DFT results

## Pd(001)/Y2O3(110) interface
r²SCAN+rVV10 results
remark: this method failed a lab check: a work of adhesion's change between two substrates
interfacial work of separation: 1.62 J/m²
work of adhesion (limited to the metal's work of cohesion): 1.62 J/m²
equilibrium wetting angle θ_eq: 103 deg

## tetragonal AgInS2(103) on top of tetragonal AgInSe2(103), coincidence cell 3
r²SCAN+rVV10 results
interfacial work of separation: 1.31 J/m²
smallest atom-to-atom distance between the two slabs: 2.50 Å
interfacial dipole: 0.50 eV

## InSe(0001) (P63/mmc) on top of rhombohedral KNdS2(0001)
r²SCAN+rVV10 results
interfacial work of separation: 0.25 J/m²
shortest nearest-neighbour distance across the interface: 3.53 Å
interfacial dipole: 2.07 eV

## hexagonal Hf3Al3C5(0001) on top of orthorhombic PbO(100)
r²SCAN+rVV10 results
remark: this method failed a lab check: work of separation
interfacial work of separation: 0.64 J/m²

## cubic Rb2S(111) on top of antifluorite Be2C(111)
r²SCAN+rVV10 results
interfacial work of separation: 0.18 J/m²
shortest nearest-neighbour distance across the interface: 2.62 Å
interfacial dipole: -3.12 eV

## tetragonal PrOBr(001) on top of rocksaline MgMoN2(10-12)
r²SCAN+rVV10 results
interfacial work of separation: 0.65 J/m²
shortest nearest-neighbour distance across the interface: 2.45 Å
interfacial dipole: 0.10 eV

## α-BiTaO4(010) on top of α-BiNbO4(010)
r²SCAN+rVV10 results
interfacial work of separation: 1.84 J/m²
shortest nearest-neighbour distance across the interface: 2.14 Å
interfacial dipole: 0.10 eV

## hexagonal NbN(10-11) on top of orthorhombic Ir2Si(001)
r²SCAN+rVV10 results
interfacial work of separation: 4.49 J/m²
shortest nearest-neighbour distance across the interface: 2.34 Å
contact potential V_c: -0.87 eV